AgSe2Te (I4/mmm) by DFT (PBEsol) (remark: doubtful: the cell and its end members may not have kept one structure) => AgTe3–AgSe3 mixing energy (Im-3m endmembers as reference) -27.35 meV atom⁻¹
AgSeTe2 (I4/mmm) by DFT (PBE) (remark: doubtful: it includes the strain energy of another functional's geometry) => AgTe3–AgSe3 mixing energy (Im-3m endmembers as reference) -20.85 meV atom⁻¹